Calculated properties

Formula, System, Theory, Remark, Result
alpha-cristobalite SiO2 (101) surface carrying 4.9 × 10¹⁴ single silanols/cm², "band of the Si-O stretch of OH bonded to Si (mixed with the motion of the slab's own bonds; the higher in wavenumber of 2 such; 2 modes per cell) at the reacting site after the step O-SiMe3* + SiCl4 → O-SiCl3* + SiMe3Cl (earlier: SiMe3(NMe2) binds at O-H and loses NMe2 as HNMe2), simulation cell of 1.6 nm²", r2SCAN+rVV10, the product may have lower forms, "average length of the stretching bonds 1.616 Å; interatomic force constant along the bond axis, from the Cartesian Hessian 28.7 eV/Å²; weight of the assigned motion in the band 65 %"
Mo(110)-(2×1)-O with O in threefold hollows at half-monolayer coverage, "band of the Mo-N stretch of NH2 bonded to Mo and N (mixed with the skeletal bend at NH bonded to two Mo and N; one mode per cell) at the reacting site after the step N2H4 → NHNH2* + H* (N2H4 dissociates at a bond to H), simulation cell of 1.1 nm²", rev-vdW-DF2, the product may have lower forms, average length of the stretching bonds 2.282 Å
amorphous InGaZnO4 with a surface OH density of 6.9 nm⁻², "band of the antisymmetric Si-C stretch of CH3 bonded to Si (mixed with the rock of CH3 bonded to Si; 2 modes per cell) at the reacting site after the step O-H* + SiMe3(NMe2) → O-SiMe3* + HNMe2, simulation cell of 1.2 nm²", DFT-PBEsol, "one small patch, and a learned potential made the glass; the product may have lower forms", average length of the stretching bonds 1.874 Å
β-Si3N4(0001) surface terminated with 6.0 NH2 and 6.0 NH per nm², "band of the N-H stretch of hydrogen-bonded NH2 bonded to Hf and Si (one mode per cell) at the reacting site after the step N-H* + HfCl4 → N-HfCl3* + HCl, simulation cell of 1.5 nm²", rev-vdW-DF2, the product may have lower forms, average length of the stretching bonds 1.036 Å